Calculated properties

Task: estimate the GGA-PBEsol result for Y2S2Te [P-3m1].
Answer: hole effective mass m_h* harmonically averaged over directions 0.356 m0, G_H 25.03 GPa, Hill-averaged Young's modulus 66.72 GPa, second-order elastic constant C11 93.98 GPa and second-order elastic constant C12 59.35 GPa